{"formula": "reaction Al(N(CH3)2)(Me-amd)* → Al(N(CH3)2)* + Me-amd* on Al-terminated NiAl(100)", "case": "Me-amd: N,N'-dimethylacetamidinate", "xc": "harmonic transition-state theory on rev-vdW-DF2", "remark": "this method missed its lab check on barriers", "log10 k_f(200 °C) in s⁻¹": 8.3, "log10 k_f(300 °C) in s⁻¹": 9.5, "log10 k_f(400 °C) in s⁻¹": 10.3, "lg(k_rev/s⁻¹) at 300 °C, site-normalised, unit coverages": 6.6}
{"formula": "Ti(CH3)Cl3* + Al* → Ti(CH3)Cl2* + AlCl* step on Al-terminated Al3Ti(110) bearing an Al precoverage of 17.1 atoms per nm²", "case": "1.4 nm² cell", "xc": "harmonic transition-state theory on r2SCAN+rVV10//rev-vdW-DF2", "remark": "the same calculation in rev-vdW-DF2 missed its lab check on clean surfaces' barriers; the surface itself rearranges; the layer rearranges into a higher form than its reference, and a lower one may exist; the program warned about an electronic state; the barrier may be too low, as DFT didn't follow the whole path; DFT didn't follow the whole path; may be too fast, as any rise to the separated fragments isn't counted", "log10 of the forward rate constant in site⁻¹ s⁻¹ at 200 °C and unit coverages": 13.0, "log10 of the forward rate constant in site⁻¹ s⁻¹ at 300 °C and unit coverages": 13.1, "log10 of the forward rate constant in site⁻¹ s⁻¹ at 400 °C and unit coverages": 13.0}
{"formula": "CF3C(O)O* dissociation to CF2C(O)O* + F* at the (100) surface of rhodium", "xc": "harmonic transition-state theory on RPBE//rev-vdW-DF2", "log10 k_f(200 °C) in s⁻¹": -3.7, "log10 k_f(300 °C) in s⁻¹": -0.8, "log10 k_f(400 °C) in s⁻¹": 1.2, "lg(k_rev/s⁻¹) at 300 °C, site-normalised, unit coverages": 2.8}
{"formula": "the reaction Ru(cymene)(chd)* → Ru(cyclo[C(CH(CH3)2)CHCHC(CH2)CHCH])(chd)* + H* on Ru(0001) precovered with 5.0 O per nm²", "case": "1.59 nm² cell, chd: 1,3-cyclohexadiene, cymene: p-cymene", "xc": "harmonic transition-state theory on rev-vdW-DF2", "remark": "this method missed its lab check on clean surfaces' barriers; may be too fast, as any rise to the separated fragments isn't counted", "log10 k_f(200 °C) in s⁻¹": 10.4, "log10 k_f(300 °C) in s⁻¹": 10.8, "log10 k_f(400 °C) in s⁻¹": 11.1}
{"formula": "HCOOH(ads) → CHOH(ads) + O(ads) on Mo(321) at a CO precoverage of 9.0 nm⁻²", "case": "1.11 nm² cell", "xc": "harmonic transition-state theory on r2SCAN+rVV10//rev-vdW-DF2", "remark": "the same calculation in rev-vdW-DF2 missed its lab check on clean surfaces' barriers; the surface itself rearranges; the layer has a lower arrangement that the search missed; the barrier may be too high, as the path starts above the reactants' lowest state; the layer rearranges into a higher form than its reference, and a lower one may exist; the search may have missed a lower arrangement of the layer", "log10 k_f(200 °C) in s⁻¹": 5.1, "log10 k_f(300 °C) in s⁻¹": 6.4, "log10 k_f(400 °C) in s⁻¹": 7.3}
{"formula": "bond scission in Mo(NH3)P(PF3)* to give Mo(NH3)P* and PF3* on a β-Mo2N(001) slab terminated by Mo and N atoms", "xc": "harmonic transition-state theory on optB88-vdW//rev-vdW-DF2", "remark": "the same calculation in rev-vdW-DF2 missed its lab check on barriers; only an estimate, as no saddle converged; further bonds break past the saddle", "log10 k_f(200 °C) in s⁻¹": 10.8, "log10 k_f(300 °C) in s⁻¹": 11.2, "log10 k_f(400 °C) in s⁻¹": 11.4, "lg(k_rev/s⁻¹) at 300 °C, site-normalised, unit coverages": 12.4}
{"formula": "the reaction Ir(CH2CHCH2)* → Ir(CH2CHCH)* + H* on Si-terminated IrSi(011) (axes b < a < c) precovered with 2.5 Cl per nm²", "case": "1.57 nm² cell", "xc": "harmonic transition-state theory on rev-vdW-DF2", "remark": "this method missed its lab check on clean surfaces' barriers; the barrier may be too low, as DFT didn't follow the whole path", "log10 k_f(200 °C) in s⁻¹": -5.1, "log10 k_f(300 °C) in s⁻¹": -1.8, "log10 k_f(400 °C) in s⁻¹": 0.6, "lg(k_rev/s⁻¹) at 300 °C, site-normalised, unit coverages": 3.0}
{"formula": "reaction Ir(CH2CHCHCH2)(Cp)* + O* → Ir(CH2CHCHCH2)* + cyclo[CH(O)CHCHCHCH]* on Ir(211) precovered with 7.7 O per nm²", "case": "1.82 nm² cell", "xc": "harmonic transition-state theory on r2SCAN+rVV10//rev-vdW-DF2", "remark": "the same calculation in rev-vdW-DF2 missed its lab check on clean surfaces' barriers; the path's real top is probably higher; only an estimate, as no saddle converged; may be too fast, as any rise to the separated fragments isn't counted", "log10 of the forward rate constant in site⁻¹ s⁻¹ at 200 °C and unit coverages": -21.7, "log10 of the forward rate constant in site⁻¹ s⁻¹ at 300 °C and unit coverages": -15.5, "log10 of the forward rate constant in site⁻¹ s⁻¹ at 400 °C and unit coverages": -11.1}
{"formula": "dissociation of adsorbed Al(C2H5) into adsorbed Al and adsorbed C2H5 on Al-terminated Ni2Al3(10-11)", "xc": "harmonic transition-state theory on rev-vdW-DF2", "remark": "this method missed its lab check on barriers; the barrier may be too low, as DFT didn't follow the whole path", "log10 k_f(200 °C) in s⁻¹": 5.5, "log10 k_f(300 °C) in s⁻¹": 6.7, "log10 k_f(400 °C) in s⁻¹": 7.6, "lg(k_rev/s⁻¹) at 300 °C, site-normalised, unit coverages": 4.3}
{"formula": "the reaction AlH(CH3)* → AlH* + CH3* on Al-terminated D023-ZrAl3(110)", "xc": "harmonic transition-state theory on RPBE//rev-vdW-DF2", "log10 k_f(200 °C) in s⁻¹": 5.9, "log10 k_f(300 °C) in s⁻¹": 7.1, "log10 k_f(400 °C) in s⁻¹": 7.9, "lg(k_rev/s⁻¹) at 300 °C, site-normalised, unit coverages": 10.1}
{"formula": "reaction Pt(CH3)2(CO)2* → Pt(CH3)2(CO)* + CO* on Si-terminated PtSi(011) (axes b < a < c) precovered with 17.7 Pt per nm²", "case": "1.58 nm² cell", "xc": "harmonic transition-state theory on RPBE//rev-vdW-DF2", "remark": "an adsorbed state may be short-lived; it may split as it lands; may be too fast, as any rise to the separated fragments isn't counted", "log10 k_f(200 °C) in s⁻¹": 11.7, "log10 k_f(300 °C) in s⁻¹": 11.9, "log10 k_f(400 °C) in s⁻¹": 12.0}
{"formula": "surface reaction iPr-amd(ads) + H2O2(ads) → HiPr-amd(ads) + OOH(ads) on Co(0001)", "case": "HiPr-amd: N,N'-diisopropylacetamidine, iPr-amd: N,N'-diisopropylacetamidinate", "xc": "harmonic transition-state theory on r2SCAN+rVV10//rev-vdW-DF2", "remark": "the same calculation in rev-vdW-DF2 missed its lab check on barriers; the path may rise further; only an estimate, as no saddle converged; a reactant or product has no intact minimum; further bonds break past the saddle", "log10 of the forward rate constant in site⁻¹ s⁻¹ at 200 °C and unit coverages": 8.0, "log10 of the forward rate constant in site⁻¹ s⁻¹ at 300 °C and unit coverages": 8.4, "log10 of the forward rate constant in site⁻¹ s⁻¹ at 400 °C and unit coverages": 8.7}
{"formula": "dissociation of adsorbed CH3NH into adsorbed CH3 and NH on the (110) surface of tetragonal MoSi2, Mo/Si-terminated", "xc": "harmonic transition-state theory on RPBE//rev-vdW-DF2", "log10 k_f(200 °C) in s⁻¹": -3.7, "log10 k_f(300 °C) in s⁻¹": -0.7, "log10 k_f(400 °C) in s⁻¹": 1.4, "lg(k_rev/s⁻¹) at 300 °C, site-normalised, unit coverages": -5.1}
{"formula": "decomposition of chemisorbed or physisorbed Hf(NH)Br3 to surface-bound HfNBr3 and H on Hf/N-terminated HfN(100)", "xc": "harmonic transition-state theory on rev-vdW-DF2", "remark": "this method missed its lab check on barriers", "log10 k_f(200 °C) in s⁻¹": -5.0, "log10 k_f(300 °C) in s⁻¹": -1.9, "log10 k_f(400 °C) in s⁻¹": 0.3, "lg(k_rev/s⁻¹) at 300 °C, site-normalised, unit coverages": 0.6}
{"formula": "elementary step CH3C(N)NCH2O* + O* → CH3C(N)NCHO* + OH* on Cu(111)", "xc": "harmonic transition-state theory on r2SCAN+rVV10//rev-vdW-DF2", "remark": "the same calculation in rev-vdW-DF2 missed its lab check on barriers", "log10 of the forward rate constant in site⁻¹ s⁻¹ at 200 °C and unit coverages": 3.1, "log10 of the forward rate constant in site⁻¹ s⁻¹ at 300 °C and unit coverages": 4.8, "log10 of the forward rate constant in site⁻¹ s⁻¹ at 400 °C and unit coverages": 6.1, "lg(k_rev/s⁻¹) at 300 °C, site-normalised, unit coverages": -4.2}
{"formula": "reaction Ti(cyclo[CCHCHCHCH])(CH3)2(Cp)* → Ti(CH3)2(Cp)* + cyclo[CCHCHCHCH]* on Si/Ti-terminated Ti5Si3(0001)", "xc": "harmonic transition-state theory on optB88-vdW//rev-vdW-DF2", "remark": "the same calculation in rev-vdW-DF2 missed its lab check on barriers; the program warned about an electronic state; an adsorbate's ring lies on the surface, and has nearly left its metal", "log10 k_f(200 °C) in s⁻¹": 0.2, "log10 k_f(300 °C) in s⁻¹": 2.5, "log10 k_f(400 °C) in s⁻¹": 4.1}